First-principles data

| Formula | System | Theory | Remark | Nuclear quadrupole interaction constant C_Q(¹¹⁵In) [MHz] | η_Q |
|---|---|---|---|---|---|
| a-InGaZnO (In:Ga:Zn = 10:1:1) | In atom (bonded to 5 O; 3.12 Å from the defect) at interstitial H (charge -1; as H on metal; nearest metals Zn at 1.9 Å, Ga at 2.0 Å, In at 2.1 Å, In at 3.1 Å and In at 3.1 Å) | DFT (r2SCAN) | such values missed their lab check, which had only other elements; a learned potential made the glass; usually not the lowest form at this charge | 286 | 0.55 |